DFT results

Task: estimate the r²SCAN with HSE06 band edges result for a carbon atom occupying a hafnium lattice site in o-hafnium oxide in Pca2_1, No. 29 (remark: the host's gap may be too narrow; the carriers probably lie mostly on the host's atoms).
Answer: (-2/0) defect level above the top of the valence band 4.07 eV and (-2/0) defect level below the bottom of the conduction band 2.01 eV

Q: What does r2SCAN give for diffusion of the Ti vacancy along the coincidence interface of C54 TiSi2(001) with Si-terminated 3C-SiC(111) (matched at 3:7 surface cells, rotated by 10.7°, SiC strained by 1.6% and 1%, with a the shortest axis and c the longest) (remark: this method missed its lab check; an idealized interface; may depend on the cell's width)?
A: The migration barrier E_m, [110] direction is 3.57 eV, the migration energy in the plane, orthogonal to [110] is 3.57 eV, the lowest-direction migration energy relative to bulk is -0.27 eV and the migration barrier in the easiest direction minus the bulk's, plus the segregation energy is -2.51 eV.

Q: What does r2SCAN give for an In atom (bonded to 6 O; 3.88 Å from the defect) at an O vacancy (charge +2; the missing O was bonded to 2 Ga and 1 Zn; nearest metals Zn at 1.9 Å, Ga at 2.1 Å, Ga at 2.7 Å, In at 3.6 Å and Ga at 3.8 Å) in amorphous form of InGaZnO4 (remark: such values missed their lab check, which had only other elements; a learned potential made the glass; includes a lasting rearrangement of the glass)?
A: The QCC C_Q for In-115 is 229 MHz and the η (EFG) is 0.10.

Task: estimate the transition-state theory on r²SCAN+rVV10 result for the reaction Ru(tmm)(CO)3 → Ru(tmm)(CO)2* + CO (Ru(tmm)(CO)3 = tricarbonyl(trimethylenemethane)ruthenium) at a full inhibitor layer of (dimethylamino)dimethyl(3,3,3-trifluoropropyl)silane (bound by SiMe2(C2H4CF3)(NMe2) + H* → SiC5H10F3* + C2H7N; 0.7 per nm²) on model SiOCH: methylated a-SiO2, 2.8 Si-CH3 nm⁻², 1.4 OH nm⁻² (1.45 nm² cell, gas at 10 Pa) (remark: not checked against measurements; one patch of a glass that a learned potential made; the slab may have a lower form; with estimated vibrations).
Answer: E_a(from adsorbed state, 250 °C) in the Arrhenius rate law 1.91 eV, log10 of the prefactor of the reaction from the adsorbed state in s⁻¹ at 250 °C 13.1, common logarithm of the forward reaction rate coefficient (per second, from the adsorbed state) at 250 °C -5.4, lg(k_rev/s⁻¹), T = 250 °C 12.3, Arrhenius activation energy of the gaseous product's desorption step, 250 °C 0.16 eV and log10 of the prefactor of desorption of the gaseous product in s⁻¹ at 250 °C 14.0

Task: estimate the r2SCAN result for InGaZnO4:Sc (R3m, 25% substitution on the Zn site, [Sc] = 3.1×10²¹ cm⁻³) (crystal with Ga and Zn in separate layers, periodic array of neutral dopants, at the undoped r2SCAN lattice, no spin-orbit coupling) (remark: not checked against measurements).
Answer: Fermi level position with respect to the conduction band edge (E_F − E_c) 1.921 eV

Q: What does rev-vdW-DF2//r²SCAN+rVV10 give for the reaction butanal → butanal* (bound by its C and its O) on amorphous MoO3 slab with a surface OH density of 4.1 per nm², modeling the native oxide on molybdenum (1.46 nm² cell) (remark: r2SCAN+rVV10 missed its lab check on barriers; a lower path may exist; one patch of a glass that a learned potential made)?
A: The energy barrier with respect to the adsorbed state is 1.11 eV and the E_TS relative to the separated reactants is 0.13 eV.

Q: What does PBEsol give for atomic selenium adsorbed on the (111) surface of copper (Cu) in Fm-3m, No. 225 (unreconstructed, with the B step (close-packed, with a triangular microfacet), on the vicinal (332) surface with terraces 11.7 Å wide, one Se per 7.6 Å of step, with Se in the terrace's middle, in an fcc hollow, bonded to 3 Cu of the terrace) (remark: converged only to about 0.04 eV)?
A: The work function change relative to the clean surface is 0.15 eV.

Task: estimate the PBEsol (partly with r²SCAN force constants) + T-matrix and Boltzmann transport result for a chlorine atom occupying a nitrogen lattice site in boron nitride (BN) in F-43m, No. 216 (charge +2, no free-carrier scattering, 1e20 defects/cm³) (remark: the same calculation in r2SCAN missed its lab check on dopants that give free carriers; from a small supercell, whose images affect the defect strongly).
Answer: average defect scattering rate of 3 THz phonons from mass contrast alone 0.073 ns⁻¹, average defect scattering rate of 4 THz phonons from mass contrast alone 0.25 ns⁻¹, average defect scattering rate of 6 THz phonons from mass contrast alone 1.6 ns⁻¹, average defect scattering rate of 8 THz phonons from mass contrast alone 7.8 ns⁻¹, average defect scattering rate of 12 THz phonons from mass contrast alone 110 ns⁻¹ and average defect scattering rate of 16 THz phonons from mass contrast alone 77 ns⁻¹

Task: estimate the r²SCAN+rVV10 result for a Pca2_1 ZrO2 (111) slab in vacuum (5 cation layers) (polar axis c, with 1 × (O added as a peroxide) on each face per 46 Å² cell) (remark: not checked against measurements; includes the effect of the field from its faces' net charge; it may have no barrier to the lower form; only metastable).
Answer: excess normal force per unit width per face along the 7.17 Å cell edge (positive in tension) 2.81 N/m, excess in-plane normal force per unit width per face perpendicular to the 7.17 Å cell edge (positive in tension) 4.10 N/m and magnitude of the excess shear force per unit length per face along the 7.17 Å cell edge 1.17 N/m

Q: What does rev-vdW-DF2 give for AlCl2/IrAl(110) with mixed Al/Ir termination?
A: The shortest Al–Ir bond length between adsorbate and surface is 2.53 Å, the nearest-neighbor distance from adsorbate Al to surface Al is 2.82 Å, the shortest Cl–Al bond length between adsorbate and surface is 2.58 Å and the maximum Al-Cl bond length within the adsorbate is 2.23 Å.

Task: estimate the r²SCAN with spin–orbit coupling result for LaAuBi2 in P4/nmm (r2SCAN structure) (remark: without dispersion, so weakly bound layers or chains may lie too far apart).
Answer: resistivity–mean free path product for transport along a, constant-λ approximation 27.8 ×10⁻¹⁶ Ω m², resistivity–mean free path product for transport along c, constant-λ approximation 65.2 ×10⁻¹⁶ Ω m² and resistivity-mean free path product ρλ in the constant-λ approximation (from the orientationally averaged conductivity) 34.4 ×10⁻¹⁶ Ω m²

Task: estimate the HSE06 on r²SCAN geometries result for an In atom (neighbours O at 2.06, 2.08, 2.10, 2.16 and 2.18 Å; nearest metal Zn at 2.90 Å; 2.93 Å from the defect) at an O vacancy (charge +2; the missing O was bonded to 3 In; nearest metals In at 2.1 Å, In at 2.3 Å, In at 2.9 Å, Zn at 2.9 Å and Zn at 3.1 Å) in In-Zn-O in the amorphous phase (In:Zn at. ratio 1:5) (remark: such values missed their lab check, which had only other elements; a learned potential made the glass; includes a lasting rearrangement of the glass).
Answer: QCC C_Q for In-115 334 MHz and η (EFG) 0.60